Computed values

Q: What does RPBE ΔSCF on r²SCAN+rVV10 geometries give for a surface Si atom (bonded to 2 Si and 4 Ti, and to B of the adsorbate; level with the adsorbate-free surface's top heavy atom) beside intact adsorbed BH3 on bare C54-TiSi2(001) (coverage 0.64 per nm²) (remark: its lab check passed, but had no case like this; the thin slab distorts; the surface is metastable, as it has a lower form; a bond of the surface opens)?
A: The Si 2p3/2 binding energy (referenced to the Fermi level, calibrated to one measured line) is 99.10 eV and the Si 2p3/2 CLS relative to the substrate component is 0.02 eV.

Task: estimate the PBEsol ΔSCF on r²SCAN+rVV10 geometries result for a Si atom (in a molecule with no bond to the surface; bonded to N and 3 C) of intact adsorbed trimethyl(pyrrolidino)silane on Ru(0001), with a full layer of H in fcc hollows (coverage 0.99 per nm²) (remark: its lab check passed, but had no case like this; the hole is probably overscreened in this small cell).
Answer: Si 2p3/2 binding energy (referenced to the Fermi level, calibrated to one measured line) 100.10 eV

Task: estimate the PBEsol ΔSCF on r²SCAN+rVV10 geometries result for a Si atom (bonded to H and 3 Cl) of intact adsorbed SiHCl3 on amorphous Al2O3 with 7.2 F per nm² (coverage 0.90 per nm²) (remark: its lab check passed, but had no case like this; one small patch, and a learned potential made the glass; the surface is metastable, as it has a lower form; at best metastable, as a reacted form is lower).
Answer: Si 2p3/2 binding energy (referenced to the vacuum level of the adsorbate-free surface, calibrated to one measured line) 109.42 eV

Task: estimate the r²SCAN ΔSCF on r²SCAN+rVV10 geometries result for a surface Si atom (bonded to 4 O, and to N of the adsorbate; 1.4 Å below the adsorbate-free surface's top heavy atom) beside intact adsorbed Zr(NEtMe)4 on dehydrated a-SiO<sub>2</sub> (strained, exposed Si sites, 1.4 free OH nm⁻²) (surface concentration Γ = 0.69 nm⁻²) (remark: its lab check passed, but had no case like this; one small patch, and a learned potential made the glass; the surface is metastable, as it has a lower form; at best metastable, as a reacted form is lower).
Answer: Si 2p3/2 binding energy (referenced to the vacuum level of the adsorbate-free surface, calibrated to one measured line) 108.73 eV, Si 2p3/2 CLS relative to the substrate component -0.08 eV, initial-state term of ΔE<sub>B</sub>(Si 2p3/2) relative to the substrate line 0.44 eV and relaxation contribution to the Si 2p3/2 chemical shift with respect to the substrate peak -0.52 eV

Task: estimate the PBEsol ΔSCF on r²SCAN+rVV10 geometries result for a surface Si atom (bonded to 3 Si, and to O of the adsorbate; 1.9 Å below the adsorbate-free surface's top heavy atom) beside reacted BuPO3H2 (bonded to the surface, from which Cl came loose) on Cl-covered Si(100)-p(2×1) with all dimers doubly occupied (one Cl per dimer Si) (surface concentration Γ = 0.42 nm⁻²) (remark: its lab check passed, but had no case like this; other products may be lower).
Answer: Si 2p3/2 binding energy (referenced to the vacuum level of the adsorbate-free surface, calibrated to one measured line) 106.15 eV and Si 2p3/2 CLS relative to the substrate component 1.14 eV

Task: estimate the PBEsol ΔSCF on r²SCAN+rVV10 geometries result for a surface Si atom (bonded to 4 Ni and Si, and to Sn of the adsorbate; 0.1 Å above the adsorbate-free surface's top heavy atom) beside intact adsorbed Sn(NMe2)4 on bare Pnma-NiSi(010) (shortest cell edge along b) (surface concentration Γ = 0.44 nm⁻²) (remark: its lab check passed, but had no case like this; the thin slab distorts; the surface is metastable, as it has a lower form; at best metastable, as a reacted form is lower).
Answer: Si 2p3/2 binding energy (referenced to the Fermi level, calibrated to one measured line) 99.28 eV and Si 2p3/2 CLS relative to the substrate component -0.49 eV

Task: estimate the HSE06 ΔSCF on r²SCAN+rVV10 geometries result for a surface Si atom (bonded to 3 N, and to C of the adsorbate; 0.2 Å below the adsorbate-free surface's top heavy atom) beside intact adsorbed C2H4 on bare (0001) β-Si<sub>3</sub>N<sub>4</sub> (surface concentration Γ = 0.67 nm⁻²) (remark: its lab check passed, but had no case like this; the surface is metastable, as it has a lower form).
Answer: Si 2p3/2 binding energy (referenced to the vacuum level of the adsorbate-free surface, calibrated to one measured line) 106.00 eV and Si 2p3/2 CLS relative to the substrate component -0.82 eV

Task: estimate the PBEsol ΔSCF on r²SCAN+rVV10 geometries result for a Si atom (bonded to 3 C and Cl) of intact adsorbed SiMe3Cl on AlN(0001) with 75% F coverage relative to the top-layer Al sites (surface concentration Γ = 1.00 nm⁻²) (remark: its lab check passed, but had no case like this; the slab has an unscreened polarization field; the slab's own field lowers the top's lines by roughly 0.55 eV against the substrate's; at best metastable, as a reacted form is lower; a bond of the surface opens).
Answer: Si 2p3/2 binding energy (referenced to the vacuum level of the adsorbate-free surface, calibrated to one measured line) 107.93 eV